Computed values

Compound & Symmetry & Case & Functional & Remark & Result \\
\hline
β-Si$_{3}$N$_{4}$ & - & Fe dopant on a Si site (Fe$_{Si}$), q = +1, S = 5/2, approximate Cs symmetry & PBEsol on HSE06 geometries & a state with opposed spins is lower; not HSE06's ground state; not a gapped ground state in this method & combined contribution of all iron atoms to the net spin magnetisation 3.08 electrons; combined contribution of all nitrogen atoms to the net spin magnetisation 1.78 electrons; combined contribution of all silicon atoms to the net spin magnetisation 0.13 electrons \\
alpha-quartz SiO$_{2}$ & - & Fe dopant on a Si site (Fe$_{Si}$), net charge 0, spin quantum number 2, approx. C2 local symmetry & DFT-HSE06 & - & combined contribution of all iron atoms to the net spin magnetisation 3.46 electrons; combined contribution of all oxygen atoms to the net spin magnetisation 0.49 electrons; combined contribution of all silicon atoms to the net spin magnetisation 0.05 electrons \\
rutile TiO2 & P42/mnm & Fe on Ti's site, charge 0, spin 2, about D2h symmetry & r2SCAN on HSE06 geometries & - & combined contribution of all iron atoms to the net spin magnetisation 3.38 electrons; combined contribution of all oxygen atoms to the net spin magnetisation 0.49 electrons; combined contribution of all titanium atoms to the net spin magnetisation 0.13 electrons \\
rutile SnO$_{2}$ & P4$_{2}$/mnm & Fe dopant on a Sn site (Fe$_{Sn}$), charge +1, spin 3/2, about D2h symmetry & DFT-HSE06 & the ground state is unsure & combined contribution of all iron atoms to the net spin magnetisation 3.15 electrons; combined contribution of all oxygen atoms to the net spin magnetisation -0.19 electrons; combined contribution of all tin atoms to the net spin magnetisation 0.04 electrons \\
wurtzite GaN & P63mc & Fe on Ga's site next to a vacancy of N, charge 0, spin 2, about Cs symmetry & PBEsol on HSE06 geometries & - & combined contribution of all iron atoms to the net spin magnetisation 3.44 electrons; combined contribution of all gallium atoms to the net spin magnetisation 0.11 electrons; combined contribution of all nitrogen atoms to the net spin magnetisation 0.46 electrons \\
Si & - & H in an interstitial position paired with Fe in an interstitial position (H$_{i}$–Fe$_{i}$), charge q = +1, electron spin 1, symmetry ≈ Cs & DD-PBE0 on HSE06 geometries & - & combined contribution of all iron atoms to the net spin magnetisation 2.04 electrons; combined contribution of all hydrogen atoms to the net spin magnetisation -0.04 electrons; combined contribution of all silicon atoms to the net spin magnetisation 0.00 electrons \\
HfZrO4 & Pc & Fe on Hf's site, polar orthorhombic phase, Hf and Zr in alternate (001) planes, charge 0, spin 3, about C1 symmetry & DFT-HSE06 & a lower, rearranged state exists & combined contribution of all iron atoms to the net spin magnetisation 4.30 electrons; combined contribution of all hafnium atoms to the net spin magnetisation 0.00 electrons; combined contribution of all oxygen atoms to the net spin magnetisation 1.70 electrons; combined contribution of all zirconium atoms to the net spin magnetisation 0.00 electrons \\
InGaZnO$_{4}$ & P2/m & Fe dopant on a Ga site (Fe$_{Ga}$), ordered Ga/Zn rows, net charge +1, S = 2 spin state, roughly Cs-symmetric & DFT-HSE06 & - & combined contribution of all iron atoms to the net spin magnetisation 3.58 electrons; combined contribution of all gallium atoms to the net spin magnetisation 0.02 electrons; combined contribution of all indium atoms to the net spin magnetisation 0.01 electrons; combined contribution of all oxygen atoms to the net spin magnetisation 0.36 electrons; combined contribution of all zinc atoms to the net spin magnetisation 0.03 electrons \\
sinoite (Si$_{2}$N$_{2}$O) & - & Fe dopant on a Si site (Fe$_{Si}$), defect charge -1, electron spin 5/2, point symmetry ~C1 & DFT-HSE06 & - & combined contribution of all iron atoms to the net spin magnetisation 4.16 electrons; combined contribution of all nitrogen atoms to the net spin magnetisation 0.55 electrons; combined contribution of all oxygen atoms to the net spin magnetisation 0.19 electrons; combined contribution of all silicon atoms to the net spin magnetisation 0.10 electrons \\
m-HfO$_{2}$ & - & Fe dopant on a Hf site (Fe$_{Hf}$), defect charge +1, electron spin 5/2, point symmetry ~C1 & DFT-HSE06 & - & combined contribution of all iron atoms to the net spin magnetisation 3.70 electrons; combined contribution of all hafnium atoms to the net spin magnetisation 0.00 electrons; combined contribution of all oxygen atoms to the net spin magnetisation 1.30 electrons \\